First-principles data

[r²SCAN on HSE06 geometries] magnesium oxide (MgO), substitutional Li impurity at the Mg site next to a substitutional Sc impurity at the Mg site, charge +1, spin 1/2, about Cs symmetry, nucleus: Li with 6 O at 1.95 to 2.32 Å, part of the defect, 2.32 Å from the atom with the most spin (remark: HSE06, which gave the structure, may spread the hole too far): ⁷Li isotropic hyperfine coupling constant = -3.44 MHz, anisotropic ⁷Li hyperfine constant b (A∥ = a + 2b) = 1.03 MHz, ⁷Li quadrupolar coupling constant CQ = -0.06 MHz, Voronoi spin population of the atom = -0.001 electrons
[DD-PBE0 on HSE06 geometries] diamond cubic Si (space group Fd-3m), Au on Si's site next to interstitial Li, charge 0, spin 1, about C3v symmetry, nucleus: Li with 9 Si at 2.47 to 2.76 Å and 1 Au at 2.48 Å, part of the defect, 2.48 Å from the atom with the most spin (remark: the ground state is unsure): ⁷Li isotropic hyperfine coupling constant = -0.97 MHz, anisotropic ⁷Li hyperfine constant b (A∥ = a + 2b) = 0.14 MHz, ⁷Li quadrupolar coupling constant CQ = 0.14 MHz, Voronoi spin population of the atom = 0.032 electrons
[HSE06 hybrid DFT] IGZO (InGaZnO4) (space group P2/m), substitutional Li impurity at the Zn site next to a F interstitial, Ga and Zn ordered in rows, charge +1, spin 3/2, about C1 symmetry, nucleus: Li with 1 F at 1.87 Å and 3 O at 1.94 to 2.22 Å, part of the defect, 2.41 Å from the atom with the most spin: ⁷Li isotropic hyperfine coupling constant = -0.29 MHz, anisotropic ⁷Li hyperfine constant b (A∥ = a + 2b) = 0.68 MHz, ⁷Li quadrupolar coupling constant CQ = -0.25 MHz, EFG asymmetry (Vxx − Vyy)/Vzz = 0.35, Voronoi spin population of the atom = 0.003 electrons
[PBEsol on HSE06 geometries] zinc oxide (ZnO), substitutional Li impurity at the Zn site next to a substitutional Na impurity at the Zn site, charge -1, spin 1/2, about C1 symmetry, nucleus: Li with 4 O at 1.92 to 2.04 Å, part of the defect, 2.04 Å from the atom with the most spin: ⁷Li isotropic hyperfine coupling constant = -1.86 MHz, anisotropic ⁷Li hyperfine constant b (A∥ = a + 2b) = 1.12 MHz, ⁷Li quadrupolar coupling constant CQ = -0.11 MHz, Voronoi spin population of the atom = -0.001 electrons